excess Y atom in non-crystalline Ta$_{3}$N$_{5}$, charge +3, mean over cells' lowest sites by DFT (r2SCAN) (remark: this method missed its lab check; a learned potential made the glass) => minimum interatomic distance to Y 2.25 Å